First-principles data

| crystal | functional | energy from the start [eV] |
|---|---|---|
| Si: silicon with 1 C and 1 Si added, in charge state +2, structure 8a873e | PBEsol | 0.13 |